LDA run on monoclinic Tl₃SCl (No. 12), lead-on-thallium substitution (next to 3 S), 1 in 18 finished: computed energy gap between occupied and unoccupied states = 0.000 eV